Computed values

compound, space group, functional, relative energy E_rel (reference: Fmm2 ordering) [meV atom⁻¹]
Li3PS2Se2, P21, LDA, 12.34